Calculated properties

rev-vdW-DF2 predicts that a neutral vacancy on the W sublattice (next to 6 Se) in ordered W0.75Mo0.25S0.25Se1.75 (Cm) (periodic cell with 24 atoms) has a calculated widest band gap in the vicinity of the Fermi level of 0.210 eV and a calculated E_LUMO − E_HOMO of 0.000 eV.

PBEsol gives BaSrS12 (C2) a harmonic mean of the directional hole effective masses of 0.682 m_e, a highest zone-center phonon frequency of the computed cell of 461.7 cm-1 and a mixing enthalpy with respect to C2/c BaS6 and C2/c SrS6 of 0.535 meV per atom.